Computed values

r2SCAN predicts that the Mg-Fe-Al compound MgFeAl4 in Pmma, no. 51 has a net magnetic moment of 0.16 μB per atom.
r2SCAN gives V2CrIrN in P4/mmm a net magnetic moment of 0.04 μB per atom.
r2SCAN gives the La-In-Sn compound La2In2Sn in Cmcm, no. 63 a net magnetic moment of 0.08 μB per atom.
r2SCAN gives YbRh in Pm-3m a net magnetic moment of 0.29 μB per atom.
r2SCAN predicts that the scandium manganese germanide Sc2Mn3Ge in Ama2, no. 40 has a net magnetic moment of 0.00 μB per atom.
r2SCAN gives Cs2LiFeH6 in P-3m1 a net magnetic moment of 0.00 μB per atom.
r2SCAN gives the Sc-Mg-In compound Sc3Mg3In2 in Amm2, no. 38 a net magnetic moment of 0.00 μB per atom.
r2SCAN predicts that the Sc-Co-Al compound Sc5Co2Al4 in Pbam, no. 55 has a net magnetic moment of 0.00 μB per atom.
r2SCAN gives BaMgZn in P-62m a net magnetic moment of 0.00 μB per atom.
r2SCAN+rVV10 gives Se4Ta3Te2 in P3m1, no. 156 a net magnetic moment of 0.00 μB per atom.
r2SCAN predicts that AsCCuNa2O7 in P21/m, no. 11 has a net magnetic moment of 0.00 μB per atom.
r2SCAN gives the Ti-Nb-Co compound Ti4NbCo in C2/m, no. 12 a net magnetic moment of 0.06 μB per atom.
r2SCAN+rVV10 gives the sodium scandium protactinium selenide NaScPaSe4 in Imma, no. 74 a net magnetic moment of 0.00 μB per atom.
r2SCAN+rVV10 predicts that C7H5CuN3O2 in Pnma, no. 62 has a net magnetic moment of 0.06 μB per atom.
r2SCAN+U+rVV10 gives the thallium manganese indium chloride Tl2MnIn2Cl6 in C2/m, no. 12 a net magnetic moment of 0.00 μB per atom.
r2SCAN+U gives the rubidium potassium cerium fluoride Rb2KCeF6 in P21/c, no. 14 a net magnetic moment of 0.10 μB per atom.